Computed values

crystal; symmetry; system; functional; remark; result
Sr₂CaCoS₆; P2₁/c, #14; magnetic moments reversed on every other (001) plane; r2SCAN; -; volume 22.2 Å³ per atom
Pb₂CoSbO₆; Fm3̄m, #225; -; PBEsol; -; formation energy -1.16 eV per atom
Cu2Cr3SbS8; R-3m; -; r2SCAN; -; "density of states within about 0.4 eV of the Fermi level 0.261 states/eV per atom; spin polarisation near the Fermi level 27.90 %; shear modulus (Hill average) 45.56 GPa; Young's modulus (Hill average) 117.4 GPa; elastic constant C11 149.5 GPa; elastic constant C12 60.00 GPa"
Cs₂Rb₂HgSb₂; R3̄m, #166; -; PBEsol; -; volume 50.7 Å³ per atom
α-UH₂O₄; -; biaxially strained by +1% in the (100) plane; PBEsol; without LO-TO splitting; highest zone-center phonon frequency 3254 cm⁻¹
HfZr₂CoNi₂Al₃; Amm2, #38; biaxially strained by +2% in the (001) plane; r2SCAN+SOC; -; "density of states within about 0.2 eV of the Fermi level 0.647 states/eV per atom; energy relative to the unstrained cell 8.874 meV/atom; mean in-plane stress, positive in tension 4.428 GPa"
Cs₂ThI₆; Fm3̄m, #225; -; PBEsol; -; volume 46.7 Å³ per atom
Co₃Sb; Pm3̄m, #221; -; WC; -; "elastic constant C44 140.7 GPa; Poisson's ratio (Hill average) 0.271; longitudinal speed of sound in a polycrystal 6.142 km/s; transverse speed of sound in a polycrystal 3.443 km/s; elastic Debye temperature 496.2 K"
ordered TiGa₀.₅Al₁.₅; R3̄m, #166; -; HSE06; without LO-TO splitting; highest zone-center phonon frequency 549 cm⁻¹
Hg₂Al₃; P3̄m1, #164; -; sX-LDA; -; density of states within about 0.2 eV of the Fermi level 0.366 states/eV per atom
ordered Zn₀.₅Hg₀.₅S; P3m1, #156; at 2 GPa; SevenNet-l3i5 (machine-learned potential); -; volume 22.8 Å³ per atom
Ti2NbNi3Cu3Al3; Imm2; at 10 GPa; r2SCAN+rVV10; -; density of states within about 0.4 eV of the Fermi level 0.329 states/eV per atom
Rb₃CoH₆; Fm3̄m, #225; biaxially strained by +1.2% in the (111) plane; PBEsol; -; mean electron effective mass 0.69 electron masses
Pb4SnS2Se3; R-3m; +2% biaxial strain in the (0001) plane; HSE06; -; calculated band gap 0.45 eV
CrPd2O6; C2/m; spins ferromagnetic; r2SCAN+rVV10; -; "lattice constant a 12.23 Å; lattice constant b 2.988 Å; lattice constant c 5.509 Å; density 5.979 g/cm³; mean distance to the nearest neighbour 1.965 Å; β of the conventional cell 95.44 °"
Mn₂GeSe₄; I4̄2m, #121; -; PBEsol+DMFT; -; "largest lasting moment of a d shell in the paramagnet 4.698 μB; largest instantaneous moment of a d shell 4.731 μB"